{"compound": "CaLa₂IrO₆", "space_group": "P2₁/m", "method": "r2SCAN meta-GGA", "remark": "the magnetic order is undecided", "largest atomic moment [μB]": 0.46, "magnetisation [T]": 0.00, "size of the spin polarisation at Fermi level [%]": 0.00, "lead of parallel spins over the best other order [meV per magnetic atom]": -2}
{"compound": "Hf₂Mn₃Co", "space_group": "P6₃/mmc", "system": "double counting: fixed, bands: pbesol, kelvin: 600", "method": "PBEsol+DMFT at 600 K with a fixed double counting", "magnetic ions' share of the states at the poorer edge of the gap by DMFT, taken as 0 if there is no gap or a wide band sets it [%]": 0.00}